{"compound": "Ga₄P₄Se₃S₁₃", "space_group": "P1, No. 1", "method": "r2SCAN+rVV10", "theoretical smallest direct gap [eV]": 2.31}
{"compound": "Sr3Zr2O7", "space_group": "I4/mmm", "method": "HSE06", "theoretical smallest direct gap [eV]": 5.03}